First-principles data

With vdW-DF3-opt2, we obtain for rhombohedral AlIn₂ScN₄ (R3m) (remark: doubtful: it includes the strain energy of another functional's geometry) a formation enthalpy of -0.74 eV/atom.
With r²SCAN+D3(BJ), we obtain for tetragonal GaIr₆Mo (P4/mmm) a formation enthalpy of -0.30 eV/atom.
With PET-OMat-S (machine-learned potential), we obtain for monoclinic Rb₄TeSSe₄ (Cm) a formation enthalpy of -0.80 eV/atom.
Calculations on orthorhombic ZrGe₃ (Cmcm) with GGA-PBEsol yield a formation enthalpy of -0.48 eV/atom.
With optPBE-vdW, we obtain for orthorhombic In₂Y₃Sr (Pmc2₁) (remark: doubtful: it includes the strain energy of another functional's geometry) a formation enthalpy of -0.34 eV/atom.
Calculations on hexagonal Al₃Ni₂CoZr₃ (P6̄2m) with r²SCAN+rVV10 yield a formation enthalpy of -0.61 eV/atom.
Calculations on tetragonal AgAu₃Sc₂ (P4mm) with SCAN+rVV10 (remark: doubtful: it includes the strain energy of another functional's geometry) yield a formation enthalpy of -0.89 eV/atom.
With OFR2, we obtain for quartz-type GeO₂ a formation enthalpy of -1.63 eV/atom. Measurements on it find a formation enthalpy of -131.7 kcal/mol (quartz type).
Calculations on tetragonal PbMgP₂ (I4̄2d) with PBEsol+D3(BJ) yield a formation enthalpy of 0.01 eV/atom.
With TM, we obtain for rhombohedral Ag₃K₃As₂ (R3̄m) a formation enthalpy of -0.32 eV/atom.
With r²SCAN+rVV10, we obtain for an ultrathin sheet of monoclinic Sn₃Se₃S (P2₁/m) (1 layer) a formation enthalpy of -0.37 eV/atom.
Calculations on monoclinic Tl₃Rb₂KI₆ (C2/m) with TPSS yield a formation enthalpy of -1.17 eV/atom.
Calculations on monoclinic Cd₂CaCs₂S₄ (C2/m) with PET-OMAD-S (machine-learned potential) yield a formation enthalpy of -1.21 eV/atom.
Calculations on tetragonal AgAuZr₂ (P4mm) with HSE (remark: doubtful: it includes the strain energy of another functional's geometry) yield a formation enthalpy of -0.36 eV/atom.
With GGA-PBEsol, we obtain for monoclinic InZnAgTe₃ (Cm) a formation enthalpy of -0.27 eV/atom.
With MACE-MPA-0 (machine-learned potential), we obtain for MnCo2Se6 (C2/m) (remark: doubtful: it includes the strain energy of another functional's geometry) a formation enthalpy of -0.35 eV/atom.
With mBEEF, we obtain for Hf2B3C (Imm2) (remark: doubtful: it includes the strain energy of another functional's geometry) a formation enthalpy of -0.65 eV/atom.
Calculations on In4Ga2Sb5P (C2) with GGA-PBEsol yield a formation enthalpy of 0.02 eV/atom.
Calculations on tetragonal SnAl₂Te (I4̄2d) with BEEF-vdW yield a formation enthalpy of -0.09 eV/atom.
Calculations on IrRh2NiAl4 (R-3m) with MACE-MPA-0 (machine-learned potential) yield a formation enthalpy of -0.93 eV/atom.
With SG4, we obtain for monoclinic CdMgS₂ (Cm) (remark: doubtful: it includes the strain energy of another functional's geometry) a formation enthalpy of -0.94 eV/atom.
Calculations on monoclinic MnAsS₄ (C2/m) with DFT-LDA (remark: doubtful: it includes the strain energy of another functional's geometry) yield a formation enthalpy of -0.41 eV/atom.
Calculations on Pd2NiTe6 (P-31m) with SOGGA (remark: doubtful: it includes the strain energy of another functional's geometry) yield a formation enthalpy of -0.32 eV/atom.
With r²SCAN+SOC, we obtain for HfZr3SiC2 (Cmcm) (remark: doubtful: it includes the strain energy of another functional's geometry) a formation enthalpy of -0.93 eV/atom.